formula	case	functional	remark	result
Y diffusion along the coincidence interface of Rh(111) with O-terminated α-quartz SiO2(0001)	matched at 13:4 surface cells, rotated by 13.9°, SiO2 strained by -1.5% and -1.5%	r²SCAN	this method missed its lab check; an idealized interface; metastable, as the host can rebuild around the defect; the defect probably lies lower away from the interface	segregation energy from its most stable site in bulk Rh (negative if bound) -4.79 eV
gas-phase reaction CH3C(CH3)NCHCH2 → CH3C(CH3)N + CH2CH	-	rev-vdW-DF2//PBE0-D3(BJ)	not checked against measurements	reaction enthalpy at 298 K 368.0 kJ/mol